Mg6Sn2Ge(013) slab (space group Immm), Mg-terminated, with 2 Mg beneath
functional: r²SCAN
direction-averaged surface stress (tensile positive): 0.4 N/m

BaAg2BiP(001) slab (space group P4/nmm), terminated by a half layer of Bi, with Ag beneath
functional: r2SCAN+rVV10
direction-averaged surface stress (tensile positive): 1.2 N/m

Ag3BiTe4(001) slab (space group C2/m), terminated by a half layer of AgBi, with Te beneath
functional: r2SCAN+rVV10
direction-averaged surface stress (tensile positive): -0.5 N/m

NdAu2Ge2 (space group I4/mmm), (001) surface, ending in half a plane of Au over Ge
functional: r²SCAN
direction-averaged surface stress (tensile positive): 0.9 N/m

rocksalt magnesium sulfide(100) slab (space group Fm-3m), MgS-terminated, with MgS beneath
functional: r²SCAN
direction-averaged surface stress (tensile positive): 1.7 N/m

PbBiVO5(11-1) slab (space group C2/m), Pb-terminated, with O beneath
functional: r²SCAN
direction-averaged surface stress (tensile positive): 0.8 N/m

MnNi4Ga3(0001) slab (space group R-3m), terminated by a half layer of Ga, with Ni beneath
functional: r²SCAN
direction-averaged surface stress (tensile positive): 1.8 N/m

InAsS (space group P21/m), (001) surface, ending in S over In
functional: r2SCAN+rVV10
direction-averaged surface stress (tensile positive): 2.6 N/m

In2CrTiF8(010) slab (space group P-1), terminated by a half layer of In, with 2 F beneath
functional: r2SCAN+U+rVV10
direction-averaged surface stress (tensile positive): 0.4 N/m

perovskite-type CeRh3B(111) slab, terminated by a half layer of B, with CeRh3 beneath
functional: r²SCAN
direction-averaged surface stress (tensile positive): 2.1 N/m

BaMn2Ge2(103) slab (space group I4/mmm), Mn-terminated, with Ge beneath
functional: r²SCAN
direction-averaged surface stress (tensile positive): 0.5 N/m

Pb6S5(010) slab (space group C2/m), terminated by a half layer of Pb2S, with Pb2S and S beneath
functional: r2SCAN+rVV10
direction-averaged surface stress (tensile positive): 0.1 N/m